Simulation summary

Task: estimate the r²SCAN result for Sc migration by the vacancy mechanism in Ru2Al3 in I4/mmm (on Ru's site, paired with a vacancy of Ru, rich limits set by the pure elements or spontaneous vacancies, ignoring other compounds) (remark: this method missed its lab check; a structure wasn't relaxed in its final electronic state; an upper bound; diffusion in real samples may be far faster).
Answer: activation energy of diffusion with equilibrium vacancies, Ru-rich 5.33 eV and activation energy of diffusion with equilibrium vacancies, Al-rich 3.42 eV